reactant complex of the gas-phase protolysis Ni(acac)2 + HCOOH → Ni(HCOO)(acac) + Hacac, triplet; Hacac: acetylacetone (enol), acac: acetylacetonate by ωB97X-V => length of the Ni–O bond that is cleaved in the reaction 1.99 Å, Mayer bond order for the nickel–oxygen bond that undergoes cleavage in the reaction 0.79, length of the H–O bond that is cleaved in the reaction 1.03 Å, Mayer bond order for the hydrogen–oxygen bond that undergoes cleavage in the reaction 0.86, Ni-O internuclear distance for the bond formed in going from reactants to products 2.13 Å, Mayer bond order (MBO) of the Ni–O bond created during the reaction 0.29